Simulation summary

Task: estimate the DFT-r2SCAN result for cubic MnPd₂As (Fm3̄m, No. 225).
Answer: plasma energy 5.18 eV, Fermi-surface rms average of v_F 6.30 ×10⁵ m/s, λ × ρ_0 12.3 ×10⁻¹⁶ Ω m² and degree of spin polarization of the current 29 %